Computed values

r2SCAN with spin-orbit coupling, by independent particles and with the shift to G0W0's gap, at 589 nm gives HfW3Cl10 (C2/m) (gap: G0W0, wavelength: 589, thickness: 500) a refractive index at 589 nm including spin-orbit coupling (for photon energies below the direct gap) of 2.08 and a Δn at 589 nm (with SOC, for hν < direct Eg) of 0.014.